Q: What does PW91 give for CuAu-type In0.5Ga0.5P?
A: The lowest q = 0 optical phonon frequency ν_opt (minus sign if imaginary) is 81.01 cm-1.

Q: What does PET-OMAD-S (machine-learned potential) give for AlBN2 (P3m1) (-1% biaxial strain in the (0001) plane)?
A: The lowest q = 0 optical phonon frequency ν_opt (minus sign if imaginary) is 152.2 cm-1.

Task: estimate the DFT-LDA result for ordered Ga0.5Al0.5Sb (P3m1).
Answer: lowest q = 0 optical phonon frequency ν_opt (minus sign if imaginary) 42.54 cm-1

Q: What does PET-OMAD-S (machine-learned potential) give for MgAuSn (F-43m) (using the MgCuSn cell parameters)?
A: The lowest q = 0 optical phonon frequency ν_opt (minus sign if imaginary) is 173.0 cm-1.

Task: estimate the MACE-MPA-0 (machine-learned potential) result for Cd2SSe (P4/mmm) (+0.8% uniaxial strain along [001]).
Answer: lowest q = 0 optical phonon frequency ν_opt (minus sign if imaginary) 34.54 cm-1

Task: estimate the SevenNet-l3i5+D3(BJ) (machine-learned potential) result for In6GaAlN8 (Pm).
Answer: lowest q = 0 optical phonon frequency ν_opt (minus sign if imaginary) 65.01 cm-1

Task: estimate the PET-OMat-S (machine-learned potential) result for Co2IrAl (Immm).
Answer: lowest q = 0 optical phonon frequency ν_opt (minus sign if imaginary) 46.10 cm-1

Q: What does PET-OMat-S (machine-learned potential) give for LiScCoH5 (P4/nmm) ((001) biaxial strain, ε = +3%)?
A: The lowest q = 0 optical phonon frequency ν_opt (minus sign if imaginary) is 75.35 cm-1.

Task: estimate the PET-OMAD-S (machine-learned potential) result for Mg2Cd2S3Se (Cmmm) ((010) biaxial strain, ε = +2%).
Answer: lowest q = 0 optical phonon frequency ν_opt (minus sign if imaginary) 43.57 cm-1

Task: estimate the SevenNet-0 (machine-learned potential) result for PbSi4Ge5 (I-4m2).
Answer: lowest q = 0 optical phonon frequency ν_opt (minus sign if imaginary) 27.20 cm-1

Task: estimate the optB88-vdW result for a sheet of TaSe2.
Answer: lowest q = 0 optical phonon frequency ν_opt (minus sign if imaginary) 129.9 cm-1

Q: What does PET-MAD-S 1.6 (machine-learned potential) give for Ti3HfCAs3 (R3m)?
A: The lowest q = 0 optical phonon frequency ν_opt (minus sign if imaginary) is 86.80 cm-1.